Calculations on MgGa2Te2Se2 (space group P1, no. 1) with r2SCAN+rVV10 yield a shortest Ga–Se bond length of 2.43 angstrom, a shortest Mg–Se bond length of 2.58 angstrom and a shortest Ga–Te bond length of 2.61 angstrom. With r2SCAN+U shifted to the HSE06 gap, we obtain for Sr4MnRe2O12 (space group R-3m, no. 166) a static refractive index n(0) of 2.40, an electronic dielectric constant of 5.74, a 589 nm refractive index of 2.08, a double refraction at long wavelengths of 0.105, an optical anisotropy Δn (589 nm) of 0.513 and an E_onset (direct absorption, α = 1/μm) of 1.60 eV. With r2SCAN, we obtain for VRu4Si3 (space group P4/mmm) a logarithmic derivative of the magnetic moment with respect to volume of 0.80 and a B of 277 GPa. Calculations on Zr2NbTe4 (space group C2/m, no. 12) with r2SCAN+rVV10 yield a maximum local spin magnetic moment μ_spin within a sphere of 1.28 μB.